With DFT (PBE), we obtain for ordered Sn<sub>0.25</sub>Ge<sub>0.75</sub>O<sub>2</sub> (space group C2/m) an E<sub>form</sub> of -1.6 eV atom⁻¹. Calculations on Bi3SbSe3Te3 (space group Cm) with DFT (PBEsol) yield an E<sub>form</sub> of -0.3 eV atom⁻¹. Calculations on SnTiPbBaO<sub>6</sub> (space group F-43m) with DFT (PBE) yield an E<sub>form</sub> of -2.2 eV atom⁻¹. With LAK, we obtain for Ga<sub>4</sub>AlAsSb<sub>4</sub> (space group Cm) an E<sub>form</sub> of -0.3 eV atom⁻¹.